DFT results

Crystal & Symmetry & Functional & Remark & Result \\
\hline
orthorhombic CsYCdSe$_3$ & Cmcm & r²SCAN+rVV10 shifted to the HSE06 gap & - & refractive index at long wavelengths 2.31; electronic permittivity 5.32; refractive index at 589 nm 2.45; birefringence at long wavelengths 0.122; birefringence at 589 nm 0.159; Abbe number 12 \\
monoclinic Cd(HF)(AsF$_6$)$_2$ & P2$_1$/c & r²SCAN shifted to the HSE06 gap & - & refractive index at long wavelengths 1.42; electronic permittivity 2.01; refractive index at 589 nm 1.43; birefringence at long wavelengths 0.015; birefringence at 589 nm 0.015; Abbe number 91 \\
Ag3Bi3ZrS8 & R-3m & r²SCAN shifted to the HSE06 gap + SOC & - & refractive index at long wavelengths 3.67; electronic permittivity 13.5; refractive index at 589 nm 4.92; birefringence at long wavelengths 0.492; birefringence at 589 nm 0.968; onset of direct absorption at 1 per μm 1.64 eV \\
NaAg5Cl6 & C2/m & r²SCAN shifted to the HSE06 gap & - & refractive index at long wavelengths 1.98; electronic permittivity 3.92; refractive index at 589 nm 2.03; birefringence at long wavelengths 0.001; birefringence at 589 nm 0.002; Abbe number 27 \\
Er2(CO3)3 & I213 & r²SCAN shifted to the HSE06 gap & 4f levels left out & refractive index at long wavelengths 1.63; electronic permittivity 2.65; refractive index at 589 nm 1.64; Abbe number 62; onset of direct absorption at 1 per μm 7.93 eV; calculated onset above band gap 0.09 eV \\
C8H10N4O2 & P21/c & r²SCAN+rVV10 shifted to the HSE06 gap & - & refractive index at long wavelengths 1.87; electronic permittivity 3.51; refractive index at 589 nm 1.96; birefringence at long wavelengths 0.413; birefringence at 589 nm 0.513; Abbe number 12 \\
monoclinic KNaNpSe$_3$ & P2$_1$/m & r²SCAN+rVV10 shifted to the HSE06 gap & - & refractive index at long wavelengths 2.35; electronic permittivity 5.54; refractive index at 589 nm 2.71; birefringence at long wavelengths 0.241; birefringence at 589 nm 0.545; onset of direct absorption at 1 per μm 1.95 eV \\
monoclinic Ge$_4$SeS$_3$ & Pm & r²SCAN+rVV10 shifted to the HSE06 gap & - & refractive index at long wavelengths 3.55; electronic permittivity 12.6; refractive index at 589 nm 4.56; birefringence at long wavelengths 1.162; birefringence at 589 nm 2.840; onset of direct absorption at 1 per μm 1.15 eV \\
monoclinic LaBiO$_2$S & P2$_1$/m & r²SCAN shifted to the HSE06 gap & - & refractive index at long wavelengths 2.39; electronic permittivity 5.70; refractive index at 589 nm 2.51; birefringence at long wavelengths 0.098; birefringence at 589 nm 0.120; Abbe number 15 \\
Sr2Pb2DyCu3O8 & P4/mmm & r²SCAN shifted to the HSE06 gap & - & refractive index at long wavelengths 2.44; electronic permittivity 5.95; refractive index at 589 nm 2.71; birefringence at long wavelengths 0.180; birefringence at 589 nm 0.312; onset of direct absorption at 1 per μm 2.26 eV \\
monoclinic BiMgFeO$_5$ & P2$_1$/c & r²SCAN+U shifted to the HSE06 gap & - & refractive index at long wavelengths 2.07; electronic permittivity 4.29; refractive index at 589 nm 2.21; birefringence at long wavelengths 0.205; birefringence at 589 nm 0.246; onset of direct absorption at 1 per μm 2.60 eV \\
orthorhombic Ca$_2$NbO$_3$N & Cmc2$_1$ & r²SCAN shifted to the HSE06 gap & - & refractive index at long wavelengths 2.10; electronic permittivity 4.42; refractive index at 589 nm 2.17; birefringence at long wavelengths 0.150; birefringence at 589 nm 0.174; Abbe number 23 \\
triclinic Fe(SeO$_4$)F & P$\bar{1}$ & r²SCAN+U shifted to the HSE06 gap & - & refractive index at long wavelengths 1.81; electronic permittivity 3.28; refractive index at 589 nm 1.86; birefringence at long wavelengths 0.050; birefringence at 589 nm 0.065; Abbe number 23 \\
cubic K$_4$SrU$_3$O$_{12}$ & Im$\bar{3}$m & r²SCAN shifted to the HSE06 gap + SOC & - & refractive index at long wavelengths 1.93; electronic permittivity 3.71; refractive index at 589 nm 1.98; Abbe number 23; onset of direct absorption at 1 per μm 3.64 eV; calculated onset above band gap 0.22 eV \\
monoclinic Rb$_4$Ge(P$_2$S$_6$)$_2$ & C2/c & r²SCAN+rVV10 shifted to the HSE06 gap & - & refractive index at long wavelengths 2.12; electronic permittivity 4.51; refractive index at 589 nm 2.22; birefringence at long wavelengths 0.179; birefringence at 589 nm 0.209; Abbe number 16 \\
trigonal Ba$_3$Bi$_2$WO$_9$ & P$\bar{3}$c1 & r²SCAN shifted to the HSE06 gap & - & refractive index at long wavelengths 2.31; electronic permittivity 5.32; refractive index at 589 nm 2.45; birefringence at long wavelengths 0.022; birefringence at 589 nm 0.001; Abbe number 10 \\
monoclinic Li$_2$PbMg$_3$O$_6$ & C2/m & r²SCAN shifted to the HSE06 gap & - & refractive index at long wavelengths 1.89; electronic permittivity 3.59; refractive index at 589 nm 1.94; birefringence at long wavelengths 0.059; birefringence at 589 nm 0.067; Abbe number 24 \\
monoclinic V$_5$O$_{12}$ & C2 & r²SCAN+U shifted to the HSE06 gap & - & refractive index at long wavelengths 2.50; electronic permittivity 6.24; refractive index at 589 nm 3.26; birefringence at long wavelengths 0.141; birefringence at 589 nm 1.489; onset of direct absorption at 1 per μm 2.03 eV \\
FrDyTe4 & P4/nbm & r²SCAN+rVV10 shifted to the HSE06 gap & - & refractive index at long wavelengths 2.96; electronic permittivity 8.78; refractive index at 589 nm 3.93; birefringence at long wavelengths 0.789; birefringence at 589 nm 1.807; onset of direct absorption at 1 per μm 1.93 eV \\
hexagonal BaCuP & P$\bar{6}$m2 & r²SCAN shifted to the HSE06 gap & - & refractive index at long wavelengths 3.27; electronic permittivity 10.7; refractive index at 589 nm 5.18; birefringence at long wavelengths 0.353; birefringence at 589 nm 1.025; onset of direct absorption at 1 per μm 1.81 eV \\
triclinic V$_9$Sb$_7$O$_{32}$ & P$\bar{1}$ & r²SCAN+U shifted to the HSE06 gap & - & refractive index at long wavelengths 2.28; electronic permittivity 5.20; refractive index at 589 nm 1.91; birefringence at long wavelengths 0.175; birefringence at 589 nm 1.403; onset of direct absorption at 1 per μm 1.53 eV \\
rhombohedral Li$_3$YTe$_3$ & R$\bar{3}$ & r²SCAN+rVV10 shifted to the HSE06 gap & - & refractive index at long wavelengths 2.45; electronic permittivity 6.00; refractive index at 589 nm 2.68; birefringence at long wavelengths 0.016; birefringence at 589 nm 0.031; onset of direct absorption at 1 per μm 2.98 eV \\
LiTlP2O7 & P21 & r²SCAN shifted to the HSE06 gap & - & refractive index at long wavelengths 1.69; electronic permittivity 2.84; refractive index at 589 nm 1.71; birefringence at long wavelengths 0.044; birefringence at 589 nm 0.048; Abbe number 38 \\
monoclinic Ca$_2$NbMoO$_6$ & P2$_1$/c & r²SCAN+U shifted to the HSE06 gap & - & refractive index at long wavelengths 2.33; electronic permittivity 5.45; refractive index at 589 nm 2.59; birefringence at long wavelengths 0.029; birefringence at 589 nm 0.049; onset of direct absorption at 1 per μm 2.46 eV \\